{"compound": "HfRh2Al5", "space_group": "I4/mmm", "method": "DFT-LDA", "density of states within about 0.4 eV of the Fermi level [states/eV per atom]": 0.387}
{"compound": "Zr3InN2", "space_group": "P63/mmc", "system": "oxygen substitutional on nitrogen, sublattice concentration 1/12", "method": "DFT-LDA", "density of states within about 0.4 eV of the Fermi level [states/eV per atom]": 0.464}
{"compound": "Ir2CoNi", "space_group": "I4/mmm", "system": "platinum substitutional on nickel, sublattice concentration 1/8", "method": "r²SCAN+rVV10", "density of states within about 0.4 eV of the Fermi level [states/eV per atom]": 0.995, "spin polarisation near the Fermi level [%]": 8.31, "net spin moment of the cell [μB]": 32.17, "largest spin moment on one atom [μB]": 2.191}
{"compound": "MnGa5", "space_group": "I4/mcm", "system": "indium substitutional on gallium (9-fold site), sublattice concentration 1/20", "method": "DFT-LDA", "density of states within about 0.4 eV of the Fermi level [states/eV per atom]": 0.642, "spin polarisation near the Fermi level [%]": -29.14, "net spin moment of the cell [μB]": 7.353, "largest spin moment on one atom [μB]": 1.791}
{"compound": "Sr3Pt4Zn4", "space_group": "C2/m", "system": "gallium substitutional on zinc (4-fold site), sublattice concentration 1/12", "method": "r2SCAN meta-GGA", "density of states within about 0.4 eV of the Fermi level [states/eV per atom]": 0.351}
{"compound": "Sr3Pt7Au2", "space_group": "C2/m", "system": "indium substitutional on gold, sublattice concentration 1/6", "method": "r2SCAN meta-GGA", "density of states within about 0.4 eV of the Fermi level [states/eV per atom]": 0.488}
{"compound": "ZrV4W", "space_group": "F-43m", "system": "neutral vacancy on the tungsten sublattice, 24-atom supercell", "method": "revTPSS", "density of states within about 0.4 eV of the Fermi level [states/eV per atom]": 1.279}
{"compound": "Cs2MgPbP2", "space_group": "P-4m2", "method": "WC", "density of states within about 0.4 eV of the Fermi level [states/eV per atom]": 0.210}
{"compound": "MgLa3In12", "space_group": "P4/mmm", "system": "neutral vacancy on the indium sublattice (site 4 of 5), 32-atom supercell", "method": "r2SCAN meta-GGA", "density of states within about 0.4 eV of the Fermi level [states/eV per atom]": 0.455}
{"compound": "PbO2", "space_group": "Pnma", "method": "AM05", "remark": "doubtful: the average over energy may be far from the value at the Fermi level itself, and can even change the other way", "density of states within about 0.4 eV of the Fermi level [states/eV per atom]": 0.526}
{"compound": "ZrTa2NbN4", "space_group": "P4mm", "system": "hafnium substitutional on zirconium, sublattice concentration 1/4", "method": "MS-PBEl", "density of states within about 0.4 eV of the Fermi level [states/eV per atom]": 0.378}
{"compound": "Ta11Nb", "space_group": "Cmmm", "system": "lead substitutional on tantalum (site 2 of 5), Pb doping level: 4.55%", "method": "GGA-PBEsol", "density of states within about 0.4 eV of the Fermi level [states/eV per atom]": 1.076}
{"compound": "Sr5InAl8", "space_group": "R-3m", "system": "calcium substitutional on strontium (18-fold site), sublattice concentration 1/20", "method": "optB88-vdW", "density of states within about 0.4 eV of the Fermi level [states/eV per atom]": 0.457}
{"compound": "MnGaAl", "space_group": "Amm2", "system": "tin substitutional on aluminum (site 1 of 2), sublattice concentration 1/12", "method": "SOGGA", "density of states within about 0.4 eV of the Fermi level [states/eV per atom]": 0.543, "spin polarisation near the Fermi level [%]": -1.42, "net spin moment of the cell [μB]": 14.74, "largest spin moment on one atom [μB]": 1.433}
{"compound": "ScCo4Al8", "space_group": "I4/mmm", "method": "HSE06 hybrid DFT", "density of states within about 0.4 eV of the Fermi level [states/eV per atom]": 0.383}
{"compound": "PbSiGe16C2", "space_group": "Pm", "method": "GFN1-xTB (tight binding)", "density of states within about 0.4 eV of the Fermi level [states/eV per atom]": 0.284, "energy of mixing from SiGe8C and PbGe8C in the R3m structure [meV/atom]": -18.61}